Simulation summary

According to r²SCAN, a Zn2Cd2KAs3(11-20) slab [R-3m] (film 8.4 angstroms in thickness) has a valence band maximum below the vacuum level of 4.2 eV.

At the HSE06+D3 level, a sheet of RhClI2 [C2/m] (2 layers) shows a calculated bandgap energy of 2.3 eV.

According to PET-OMAD-S (machine-learned potential), Sr4As2ClBr [P2/m] has a heat of formation of -1.7 eV/atom.

At the HISS level, L12 Ni3Mn shows a total magnetic moment per atom of 1.4 Bohr magnetons per atom. In experiments on it, the saturation moment per atom is 1.02 μB (atomically ordered).

According to SCAN+rVV10, a GaSc4N5(010) slab [Immm] (film 6.7 angstroms in thickness) has a valence band maximum below the vacuum level of 4.0 eV.

According to r2SCAN0, Ga7P5Sb2 [Cm] has a calculated width of the largest electronic gap close to EF of 1.453 eV and a calculated energy separation between the highest filled and lowest empty states of 1.453 eV.

According to HSE06, the (110) surface of Rh5Ni [P4/mmm] (3.8 Å film) has a calculated bandgap energy of 0.0 eV.

According to HSE06, lithium substituting for mercury in SnHgAg2Te4 [I-42m] (sublattice concentration 1/4) (remark: doubtful: it includes the strain energy of another functional's geometry) has a ΔE_sub of -0.7 eV.

According to PET-OMat-S (machine-learned potential), In2CuAsTe2 [I-4m2] has a mean atomic volume of 31 Å^3/atom.

According to WC, Cr4BC [I422] has a DOS within ~0.4 eV of EF of 0.852 states/eV per atom.

At the r²SCAN level, Sn3SiSe6O2 [C222] shows a theoretical density of 5.503 g cm⁻³, a mean nearest-neighbour distance of 2.286 Å, a unit cell dimension a of 7.328 Å, a lattice parameter b of 9.620 Å, a unit cell dimension c of 7.619 Å and an average O nearest-neighbor distance of 1.712 Å.

At the r²SCAN level, a SnRu6Hf5(001) slab [Immm] (film 20.4 angstroms in thickness) shows a DOS within ~0.2 eV of EF of 0.343 states/eV per atom.